Calculated properties

At the r2SCAN meta-GGA level, a neutral aluminum monovacancy (V(Al)) in orthorhombic Nb8Al [No. 69] (36-atom cell, Al-rich) shows an energy of formation of 3.67 eV.
At the HSE06 hybrid DFT level, a neutral zinc monovacancy (V(Zn)) in tetragonal YSc2Zn [No. 99] (32-atom cell, from the pure elements) (remark: doubtful: it includes the strain energy of another functional's geometry) shows an energy of formation of 1.59 eV.
At the r2SCAN meta-GGA level, a neutral Zn vacancy (site 3 of 3) in MgHg2Zn3Te6 [P3m1] (48-atom cell, from the pure elements) (remark: doubtful) shows an energy of formation of 2.30 eV.
At the PET-MAD-S 1.6+D3(BJ) (machine-learned potential) level, a neutral hafnium-on-tin antisite (Hf(Sn)) in trigonal HfSnPtS6 [No. 156] (36-atom cell, from the pure elements) shows an energy of formation of -3.58 eV.
At the DFT-LDA level, a neutral F vacancy in K2NiF6 [Fm-3m] (36-atom cell, from the pure elements) (remark: doubtful: it includes the strain energy of another functional's geometry) shows an energy of formation of 2.57 eV.
At the DFT-LDA level, a neutral zirconium-on-zinc antisite (Zr(Zn)) in tetragonal Zr4ZnGa [No. 124] (24-atom cell, from the pure elements) (remark: doubtful: it includes the strain energy of another functional's geometry) shows an energy of formation of 0.61 eV.
At the HSE06 hybrid DFT level, a neutral Cu-on-Pt antisite (site 1 of 4) in Y3Pt8Cu [Cm] (36-atom cell, from the pure elements) (remark: doubtful: it includes the strain energy of another functional's geometry) shows an energy of formation of 0.63 eV.
According to SevenNet-0 (machine-learned potential), a neutral nitrogen-on-carbon antisite (N(C)) in cubic Ti3HfCN3 [No. 221] (32-atom cell, from the pure elements) has an energy of formation of -1.41 eV.
According to DFT (PBEsol), a neutral hafnium-on-titanium antisite (Hf(Ti)) in trigonal HfTi2MoN4 [No. 164] (32-atom cell, from the pure elements) has an energy of formation of 0.54 eV.
According to HSE06 hybrid DFT, a neutral yttrium monovacancy (V(Y)) (20-fold site) in monoclinic Y3Ir7B2 [No. 12] (36-atom cell, from the pure elements) (remark: doubtful: it includes the strain energy of another functional's geometry) has an energy of formation of 4.89 eV.
According to DFT (PBEsol), a neutral niobium monovacancy (V(Nb)) in tetragonal Zr2NbAu [No. 123] (32-atom cell, from the pure elements) has an energy of formation of 1.68 eV.
According to r2SCAN meta-GGA, a neutral Ga-on-Al antisite (site 1 of 4) in Ga3Al4As6Sb [Imm2] (28-atom cell, from the pure elements) has an energy of formation of 0.36 eV.
At the DFT (PBEsol) level, a neutral aluminum monovacancy (V(Al)) (next to 6 Al, 2 Co, 4 Ni and 2 Ru) in orthorhombic Ru3CoNi2Al6 [No. 38] (24-atom cell, from the pure elements) shows an energy of formation of 3.73 eV.
At the DFT (PBEsol) level, the neutral sulfur self-interstitial (S(i)) in rhombohedral Mo3S3I [No. 148] (28-atom cell, from the pure elements) shows an energy of formation of 2.15 eV.
According to PET-OMat-S (machine-learned potential), a neutral phosphorus monovacancy (V(P)) (next to 3 Al and 1 Ga) in tetragonal GaAl7P8 [No. 111] (64-atom cell, from the pure elements) has an energy of formation of 3.63 eV.
At the DFT (PBEsol) level, a neutral Ru vacancy in RuPt [P4/nmm] (36-atom cell, Ru-rich) (remark: doubtful) shows an energy of formation of 2.41 eV.